Formula & Symmetry & Theory & Result \\
\hline
AlP & P6_3/mmc & DFT-LDA & density of states within about 0.2 eV of the Fermi energy 0.180 states/eV per atom; Fermi-surface average of v_F 4.277 10⁵ m/s \\
VMoS2Se2 & R3m & BEEF-vdW & density of states within about 0.2 eV of the Fermi energy 0.235 states/eV per atom; electron spin polarization in an energy window around E_F -64.75 %; highest spin moment of any atom 0.826 μ_B \\